First-principles data

formula & theory & remark & result \\
\hline
NdB₆ (111) [Pm3̄m]/WC (101̄1) [P6̄m2] junction, lattice match 2 & r2SCAN+rVV10 & - & work of separation (WoS) 2.97 J/m²; shortest film–substrate distance 1.67 Å; contact potential difference -0.0491 eV \\
Cu (100) [Fm3̄m]/Ca₂Nb₂O₇ (110) [Fd3̄m] junction & r2SCAN+rVV10 & this method failed a lab check: work of separation & work of separation (WoS) 0.642 J/m² \\
R-3m CaCN2(01-12) on Amm2 La4O4Se3(110) & r2SCAN+rVV10 & - & work of separation (WoS) 0.887 J/m²; shortest film–substrate distance 2.35 Å; interfacial dipole energy 0.160 eV \\
YF₃ (010) [Pnma]/CsPbBr₃ (100) [Pm3̄m] junction & r2SCAN+rVV10 & - & work of separation (WoS) 0.278 J/m²; shortest film–substrate distance 2.59 Å; interfacial dipole energy 0.287 eV \\
CoPt (001) [P4/mmm]/MgCN₂ (011̄2) [R3̄m] junction & r2SCAN+rVV10 & this method failed a lab check: work of separation & work of separation (WoS) 0.879 J/m² \\
CoAl (110) [Pm3̄m]/TiC (100) [Fm3̄m] junction & r2SCAN+rVV10 & - & work of separation (WoS) 2.81 J/m²; shortest film–substrate distance 2.03 Å; contact potential difference 0.365 eV \\
CuMnAs (001) [P4/nmm]/Sb₂S₃ (100) [Pnma] junction & r2SCAN+rVV10 & this method failed a lab check: work of separation & work of separation (WoS) 1.74 J/m² \\
HgCdO₂ (111̄) [C2/m]/LaCuO₂ (011̄2) [R3̄m] junction & r2SCAN+rVV10 & - & work of separation (WoS) 0.852 J/m²; shortest film–substrate distance 2.31 Å; interfacial dipole energy 0.310 eV \\
C2/m Pt3Si(10-1) on Pnnm PtO2(100) & r2SCAN+rVV10 & this method failed a lab check: work of separation & work of separation (WoS) 2.80 J/m² \\
WP₂ (010) [Cmc2₁]/Cu₂CdSiTe₄ (001) [I4̄2m] junction & r2SCAN+rVV10 & this method failed a lab check: work of separation & work of separation (WoS) 0.572 J/m² \\
InGaP₂ (100) [P4̄m2] [zincblende (110)]/Ga₂AsP (100) [P4̄m2] [zincblende (110)] junction & r2SCAN+rVV10 & - & work of separation (WoS) 2.00 J/m²; shortest film–substrate distance 2.34 Å; interfacial dipole energy 0.129 eV \\
Cr (100) [Im3̄m]/TiC (100) [Fm3̄m] junction & r2SCAN+rVV10 & - & work of separation (WoS) 4.24 J/m²; shortest film–substrate distance 2.00 Å; contact potential difference -0.734 eV \\